Computed values

PET-MAD, in a cluster expansion on structures that the potential relaxed and DFT didn't gives Na4Ag3Al10Si4 [I4/mmm] (pair: Ag Al) an order–disorder transition temperature from an MLIP-based cluster expansion of 2590 K, an antisite fraction at 1000 K from an MLIP-based cluster expansion of 1.3 % and a cluster-expansion ordering energy based on a machine-learned interatomic potential of 84 meV atom⁻¹.